DFT results

| Compound | Symmetry | System | Theory | Result |
|---|---|---|---|---|
| trigonal Zn3S2Te(11-20) surface | P3m1, No. 156 | 5.9 Å film | r2SCAN | CBM depth below vacuum 3.46 eV |
| triclinic SnSi6C2Ge5 | P1, No. 1 | Ge-site P (site 1 of 5), 1 in 10 | r2SCAN | electronic DOS in a window of about ±0.4 eV centered on the Fermi energy 0.134 states/eV per atom |